First-principles data

Compound  Space group  Case  Method  Remark  Result
gas-phase reaction HfCp2Cl2 + SiH(OSiH3)3 → Hf(Si(OSiH3)3)Cp2Cl + HCl  -  second reactant: a molecular model of a hydride; surface modeled: silica  r2SCAN-D4//ωB97X-D3(BJ)  not checked against measurements  reaction enthalpy at 298 K 156.9 kJ/mol
monoclinic hafnium(IV) oxide  -  point defect Be_Hf, charge -2, atom: Hf with 7 O at 2.02 to 2.28 Å and 1 Be at 2.61 Å, 2.6 Å from the defect  PBEsol ΔSCF on r2SCAN geometries  such values missed their lab check, which had only other elements; the frozen core may make Hf's shifts 10 to 20% too large  core-level Hf 4f binding-energy shift (relative to the perfect crystal) -0.33 eV
otherwise H-terminated Si(001)-(2×1) with nonrebonded SB steps  -  reaction GeCl2(g) → GeCl2* (addition to dangling bonds; the Ge atom bridges the two sites) at two neighbouring atoms of a step's edge (bare Si and bare Si), in-plane supercell area 4.73 nm²  r2SCAN+rVV10  not checked against measurements  reaction energy (from the separated reactants to the product) -1.80 eV
the reaction Ti(CH3CH(CH3)O)4* → Ti(CH3CH(CH3)O)3(CH3C(CH3)O)* + H* on Si-terminated C49-TiSi2(021) (axes a < c < b)  -  -  optB88-vdW//rev-vdW-DF2  the same calculation in rev-vdW-DF2 missed its lab check  activation barrier from the adsorbed reactant 1.29 eV; energy of the transition state relative to the gas-phase reactant -0.74 eV
amorphous phase of In-Ga-Zn-O with 2:1:1 cation stoichiometry  -  Zn atom (bonded to 4 O; 2.87 Å from the defect) at an O vacancy (charge +2; the missing O was bonded to 3 In and 1 Zn; nearest metals In at 2.2 Å, In at 2.2 Å, In at 2.4 Å, Zn at 2.9 Å and In at 3.6 Å)  LAK on r2SCAN geometries  such values missed their lab check; a learned potential made the glass; includes a lasting rearrangement of the glass  quadrupole coupling C_Q of ⁶⁷Zn -32.3 MHz
gaseous PH2(SiH3)  -  name: (silyl)phosphine  B2GP-PLYP-D3(BJ)//ωB97X-D3(BJ)  not checked against measurements; the ion is at best metastable  adiabatic electron affinity -0.68 eV; anion vertical detachment energy 0.58 eV
W (110), bare  -  MoF6 adsorbed on a full inhibitor layer of bis(dimethylamino)dimethylsilane (bound by SiMe2(NMe2)2 → SiC4H12N* + C2H6N*; 1.3 per nm²), in-plane cell area 1.48 nm²  transition-state theory on r2SCAN+rVV10  not checked against measurements; with estimated vibrations  Arrhenius activation energy of molecular desorption (400 °C) 3.09 eV; log10 of the prefactor of molecular desorption in s⁻¹ (400 °C) 16.6; log10 of the rate constant of molecular desorption in s⁻¹ (250 °C) -13.2; log10 of the rate constant of molecular desorption in s⁻¹ (400 °C) -6.6; log10 of the rate constant of molecular desorption in s⁻¹ (550 °C) -2.4
Li–Ge pair (neutral atoms, isolated)  -  lowest electronic state found, relative to the separated-atom limit  scalar-relativistic LDA  not checked against measurements  interaction energy (0.07 Å apart) 11629.8 eV; interaction energy (0.1 Å apart) 6804.9 eV; interaction energy (0.125 Å apart) 4739.6 eV; interaction energy (0.15 Å apart) 3445.5 eV; interaction energy (0.2 Å apart) 1964.7 eV; interaction energy (0.25 Å apart) 1208.2 eV
gaseous TaF4(OiPr)  -  name: tetrafluoro(isopropoxo)tantalum  ωB97X-D3(BJ)  -  Hirshfeld charge on the Ta atom 0.96 e; least positive Hirshfeld charge on one F atom -0.25 e; most positive Hirshfeld charge on one F atom -0.23 e; Hirshfeld charge on the isopropoxo ligand 0.01 e
epitaxial Ir film lattice-matched in plane to the bare TiC(100) substrate  -  film thickness of 3 monolayers  r2SCAN+rVV10  -  work function 5.28 eV; shortest distance from the first layer to substrate C 1.97 Å; Bader charge per atom of the first layer -0.16 e; magnitude of the top layer's Hirshfeld spin moment per atom 0.01 μB; top layer's d-band centre relative to the Fermi level -2.00 eV
W5Si3  I4/mcm  Si on W's site, the 4b W site  PBEsol + defect scattering theory  not checked against measurements; spin-orbit coupling would change it  residual resistivity in the dilute limit (averaged over directions) 30.1 μΩ cm per at.%
gas-phase formation of GeH3SiH3 and SiH4 from GeH4 and Si2H6 by silylation  -  -  ωB97X-D3(BJ)  -  activation entropy at 298 K and 1 bar (from separated reactants, singlet path) -127.2 J/(mol K); zero-point contribution to the activation enthalpy (from separated reactants, singlet path) 2.9 kJ/mol
interstitial H atom beneath the Nb(110) surface  -  1.6 H/nm², most stable site at a depth of 2.15–4.3 Å  r2SCAN+rVV10 on rescaled rev-vdW-DF2 geometries  the same calculation in rev-vdW-DF2 missed its lab check on pure metals  absorption energy (H taken from gaseous ½ H2, negative if exothermic) -0.54 eV; energy relative to H on the surface 0.50 eV
a-Si3N4 surface bearing 4.3 NH2 groups and 4.3 NH groups per nm²  -  reaction [C6H4S]H* + RuO4 → [C6H4S]ORuO2(OH)* at a full inhibitor layer of benzenethiol (bound by PhSH + NH2* → C6H5S* + NH3; 3.4 per nm²), less one molecule per cell,, 1.16 nm² supercell, gas pressure 10 Pa  transition-state theory on optB88-vdW//r2SCAN+rVV10  not checked against measurements; from a constrained structure, not a true saddle; its edge-sharing tetrahedra may be unusually reactive; one patch of a glass that a learned potential made; the slab has a lower form; the true top may be higher; with estimated vibrations  log10 of the net rate per site in s⁻¹, ignoring competing reactions (150 °C) -3.6; log10 of the net rate per site in s⁻¹, ignoring competing reactions (250 °C) -2.9; log10 of the net rate per site in s⁻¹, ignoring competing reactions (350 °C) -3.1
gaseous WO2I2  -  10 Pa in N2 carrier gas at 100 Pa  unimolecular rate theory on PBE0-D3(BJ)  the same calculation in ωB97M-V missed its lab check on main-group rates  log10 of an upper bound on the total one-step unimolecular decomposition rate in s⁻¹ (100 °C) -27.1; log10 of an upper bound on the total one-step unimolecular decomposition rate in s⁻¹ (200 °C) -18.3; log10 of an upper bound on the total one-step unimolecular decomposition rate in s⁻¹ (300 °C) -12.8; log10 of an upper bound on the total one-step unimolecular decomposition rate in s⁻¹ (400 °C) -9.0; temperature at which an upper bound on the total one-step unimolecular decomposition rate reaches 0.01 s⁻¹ 740 °C
Al2Ca  No. 227  point defect v_Ca  RPBE + dilute-defect thermodynamics with r2SCAN vibrations  the same calculation in r2SCAN missed its lab check on diffusion in compounds  log10 of the equilibrium concentration per lattice site at 400 °C (stoichiometric crystal) -10.5; log10 of the equilibrium concentration per lattice site at 400 °C (0.2 at.% excess Al) -6.8; log10 of the equilibrium concentration per lattice site at 400 °C (0.2 at.% excess Ca) -15.4
crystalline Si(001) with a nitrided SiO2 overlayer  -  Si atom (bonded to 3 O at 1.62 to 1.65 Å and 1 N at 1.74 Å; 4.4 Å into the amorphous SiO2 from the interface) in a stack  r2SCAN ΔSCF on HSE06 geometries  atoms' shifts narrowly missed their lab check; one small model of the interface; the frozen core made Si's shifts 12% too large in test molecules; includes this model's interface dipole  core-level Si 2p binding-energy shift (relative to the mean line inside the Si) 4.18 eV
one H2O molecule incorporated in a-InGaZnO4 (intact or as two OH groups)  -  at a site beside a void where it rests at charge 0 as two hydroxyls, with O bonded to Zn at 2.03 Å, Zn at 2.20 Å, In at 2.29 Å, and O bonded to In at 2.18 Å, In at 2.19 Å  DFT (r2SCAN)  a learned potential made the glass; not checked against measurements, and a related check on crystals missed; one site in one model  energy as two hydroxyls less that as the whole molecule -0.40 eV
HfSiO4 (hafnium(IV) silicate)  No. 141  point defect Sb_Hf, minimum-energy configuration at every charge state  hybrid DFT (HSE06)  not checked against measurements  change in formation energy at a hydrostatic volume change of -1.5% (charge +1, Fermi level at the valence band top) -103 meV; change in formation energy at a hydrostatic volume change of +1.5% (charge +1, Fermi level at the valence band top) 98 meV; change in formation energy at -2% biaxial strain in the (001) plane (charge +1, Fermi level at the valence band top) -274 meV; change in formation energy at +2% biaxial strain in the (001) plane (charge +1, Fermi level at the valence band top) 230 meV; change in formation energy at -1% strain under uniaxial stress along [100] (charge +1, Fermi level at the valence band top) -60 meV; change in formation energy at +1% strain under uniaxial stress along [100] (charge +1, Fermi level at the valence band top) 58 meV
Ru on the Cu site at the (101)[010] symmetric tilt grain boundary in θ-CuAl2  -  area per solute atom of 0.92 nm²  DFT (r2SCAN)  not checked against measurements; a lower structure of the clean boundary exists  segregation energy from a substitutional site in bulk CuAl2 (negative if bound) (most stable site) -0.27 eV
the reaction Mo(CH2CHCH2)4(g) + 6 HCHO(g) → Mo(s) + 6 C2H2(g) + 6 CO(g) + 10 H2(g)  -  -  optB88-vdW//rev-vdW-DF2  this method missed its lab check, putting depositions too far uphill  electronic reaction energy 15.55 eV; reaction free energy with each gas at 1 bar (200 °C) 2.95 eV; reaction free energy with each gas at 1 bar (300 °C) 0.82 eV; reaction free energy with each gas at 1 bar (400 °C) -1.34 eV
gas-phase dissociation CF2=CH → CF2 + CH  -  parent molecule: 2,2-difluorovinyl radical  B2GP-PLYP-D3(BJ)//ωB97X-D3(BJ)  not checked against measurements  bond dissociation energy at 0 K 4.94 eV
(101)-oriented α-cristobalite SiO2 with a single-silanol surface concentration of 4.9 × 10¹⁴ cm⁻²  -  surface O atom (bonded to Si, and to Sn of the adsorbate; 0.4 Å below the adsorbate-free surface's top heavy atom) beside the adsorbed product of the step O-Sn(NMe2)3* → O-SnH(NMe2)2* + MeN=CH2 (earlier: Sn(NMe2)4 binds at O-H and loses NMe2 as HNMe2), adsorption density 0.61 nm⁻²  r2SCAN on r2SCAN+rVV10 geometries  the product may have lower forms  Bader charge of O (ground state) -1.49 e; Bader charge of O (with the core hole, counting its charge) -0.84 e
gas-phase dissociation AlMe2F → AlMe2 + F  -  -  B2GP-PLYP-D3(BJ)//ωB97X-D3(BJ)  not checked against measurements  bond dissociation energy at 0 K 6.89 eV